First-principles data

Calculations on LiPb₅Cd₂Te₈ (P1) (pair in the close arrangement) with HSE06 (remark: doubtful: it includes the strain energy of another functional's geometry) yield a pair binding energy (negative = bound) of 0.346 eV.
Calculations on Sr3Pt (R-3c) with MACE-MPA-0 (machine-learned potential) yield a volume per atom of 43 Å³ per atom.
Calculations on neutral Se on the Te site (SeTe) (site 1 of 2) in ordered In₀.₇₅Ga₀.₂₅Te₀.₅Se₀.₅ (R3m) (32-atom host supercell, chemical potentials taken from the elemental phases) with r2SCAN+D4+SOC (remark: doubtful: it includes the strain energy of another functional's geometry) yield an energy of formation of -0.6 eV.
Calculations on the BaMnP₂S₈(101̄0) surface (P3̄) (film 10.0 angstroms in thickness) with HSE06 yield a computed energy band gap of 1.4 eV.